Calculated properties

Formula & Space group & Functional & Result \\
\hline
Co₃Cu₄YO₁₂ & Im-3, cubic & r²SCAN+U & field gradient Vzz (Y) 0.00 ×10²¹ V/m² \\
Ag₃PtPd₃ & R-3, rhombohedral & r2SCAN & field gradient Vzz (Pt) -1.37 ×10²¹ V/m²; field gradient's asymmetry (Pt) 0.00 \\
AuPd₅Sr₈ & I-4, tetragonal & r2SCAN & field gradient Vzz (Au) -9.46 ×10²¹ V/m²; field gradient's asymmetry (Au) 0.00; quadrupole coupling size (Au) 125 MHz; highest NQR line (Au) 62.6 MHz \\
Ir₆MoHf & P4/mmm, tetragonal & r2SCAN & field gradient Vzz (Hf) -0.73 ×10²¹ V/m²; quadrupole coupling size (Hf) 59.6 MHz; highest NQR line (Hf) 12.8 MHz \\
PtY₂ & C2/m, monoclinic & r2SCAN & field gradient Vzz (Pt) -24.5 ×10²¹ V/m²; field gradient's asymmetry (Pt) 0.11 \\
Pt₂NiCoLa₈ & P2/m, monoclinic & r2SCAN & field gradient Vzz (Pt) -33.4 ×10²¹ V/m²; field gradient's asymmetry (Pt) 0.70 \\
Ni6Pd5Pt & Immm & r2SCAN & field gradient Vzz (Pt) 2.76 ×10²¹ V/m²; field gradient's asymmetry (Pt) 0.34 \\
BaN & P-1, triclinic & r²SCAN+rVV10 & field gradient Vzz (Ba) -11.8 ×10²¹ V/m²; field gradient's asymmetry (Ba) 0.43; quadrupole coupling size (Ba) 67.2 MHz; highest NQR line (Ba) 34.6 MHz; field gradient Vzz (N) -1.63 ×10²¹ V/m²; field gradient's asymmetry (N) 0.97 \\